Calculated properties

crystal, space group, case, functional, remark, result, experiment
wurtzite AlN in which Ti replaces 2.08% of the cations and C replaces 2.08% of the anions, -, "no applied stress, one SQS realization with cell contents Al47TiCN47", r²SCAN+rVV10, not checked against measurements, lattice parameter a 3.113 angstrom; c lattice parameter 4.972 angstrom, -
molybdenum, -, -, r²SCAN, -, lattice parameter a 3.1508 angstrom, a = 3.15 Å
rutile TiO2 with 1 Mg_Ti and 1 V_O per 8-f.u. cell, -, "lowest-energy configuration found, (101) film coherently strained to RuO2, space group P1, ideal rutile axes", r²SCAN+rVV10, not checked against measurements; for one orientation of the dopants, "lattice parameter a 4.611 angstrom; lattice parameter b 4.466 angstrom; unit cell parameter c 2.997 angstrom; cell volume divided by the number of formula units 30.85 Å³; largest deviation of α, β or γ from 90° 1.4 deg", -
"Zn0.67Mg0.33O in the flat-layer P6_3/mmc-type hexagonal structure (planarity imposed), 8.33% of cation sites occupied by Be", -, "no applied stress, one SQS realization with cell contents Zn28Mg16Be4O48", GGA-PBEsol, not checked against measurements, lattice parameter a 3.375 angstrom; c lattice parameter 4.414 angstrom, -
HfOsSi, P-62m, -, GGA-PBEsol, the lattice has imaginary phonons at 295 K in one or more functionals, lattice parameter a 6.5756 angstrom; unit-cell parameter c 3.7033 angstrom, -
rutile polymorph of TiO2, -, "(001) film with in-plane lattice parameters fixed to those of RhO2, P42/mnm symmetry, ideal rutile axes ordered a ≤ b", DFT-LDA, not checked against measurements, lattice parameter a 4.428 angstrom; lattice parameter b 4.428 angstrom; unit cell parameter c 2.978 angstrom; cell volume divided by the number of formula units 29.20 Å³, -
gadolinium- and scandium-doped Pca2_1 Hf0.5Zr0.5O2 with the two dopants on 3.12% and 3.12% of the cation sites respectively and 1.56% of the O sites vacant for charge compensation, -, "no applied stress, one SQS realization with cell contents Hf15Zr15GdScO63", HSE, not checked against measurements, lattice parameter a 5.258 angstrom; lattice constant b 5.054 angstrom; c lattice parameter 5.092 angstrom, -
rutile TiO2 with 1 Ta for Ti and 1 N for O in 16 formula units, -, "lowest arrangement found, stress-free, space group Cm, the ideal rutile cell's axes a ≤ b", DFT-LDA, not checked against measurements, "lattice parameter a 4.566 angstrom; lattice parameter b 4.566 angstrom; unit cell parameter c 2.933 angstrom; cell volume divided by the number of formula units 30.57 Å³; largest deviation of α, β or γ from 90° 0.1 deg", -
polar orthorhombic (Pca21) Hf0.5Zr0.5O2 with Sr on 6.25% of the cation sites and compensating vacancies on 3.12% of the O sites, -, "(111) film at +2% biaxial strain, one quasi-random Hf15Zr15Sr2O62 cell", DFT-LDA, not checked against measurements, lattice parameter a 5.245 angstrom; lattice constant b 5.046 angstrom; c lattice parameter 5.095 angstrom, -
"AlN in the flat-layer P6_3/mmc-type hexagonal structure (planarity imposed), 41.7% of cation sites occupied by Cr", -, "no applied stress, one SQS realization with cell contents Al28Cr20N48", r²SCAN, not checked against measurements; an electronic state is unsure, lattice parameter a 3.368 angstrom; c lattice parameter 4.132 angstrom, -
anion-substituted wurtzite Al0.67Sc0.33N with 4.17 C and 4.17 O atoms per 100 anion sites, -, "no applied stress, one SQS realization with cell contents Al32Sc16C2N44O2", r²SCAN+rVV10, not checked against measurements, lattice parameter a 3.275 angstrom; c lattice parameter 4.958 angstrom, -
"zinc and titanium co-doped GaN, rocksalt phase, at 25% and 25% of the cation sites, respectively", -, "no applied stress, one SQS realization with cell contents Ga24Zn12Ti12N48", r²SCAN, not checked against measurements, lattice parameter a 4.262 angstrom, -
wurtzite-type AlN with zinc substituted on 16.7% and zirconium on 16.7% of the cation sites, -, "(0001) film, equibiaxial strain -1%, one SQS realization, cell contents Al32Zn8Zr8N48", GGA-PBEsol, not checked against measurements, lattice parameter a 3.193 angstrom; c lattice parameter 5.105 angstrom, -
Te-doped rutile TiO2 (2 Te replacing Ti in 8 formula units), -, "stress-free monoclinic Cm structure, one SQS configuration, indexed on the ideal rutile cell with a ≤ b", r²SCAN+rVV10, not checked against measurements, "lattice parameter a 4.677 angstrom; lattice parameter b 4.677 angstrom; unit cell parameter c 3.090 angstrom; cell volume divided by the number of formula units 33.79 Å³; largest deviation of α, β or γ from 90° 0.2 deg", -
wurtzite-type GaN with lithium substituted on 4.17% and phosphorus on 4.17% of the cation sites, -, "no applied stress, one SQS realization with cell contents Ga44Li2P2N48", r²SCAN, not checked against measurements, lattice parameter a 3.172 angstrom; c lattice parameter 5.168 angstrom, -
polar orthorhombic (Pca21) HfO2 with Be on 3.12% of the cation sites and compensating vacancies on 1.56% of the O sites, -, "(001) film, equibiaxial strain -2%, one SQS realization, cell contents Hf31BeO63", GGA-PBEsol, not checked against measurements, lattice parameter a 5.125 angstrom; lattice constant b 4.932 angstrom; c lattice parameter 5.102 angstrom, -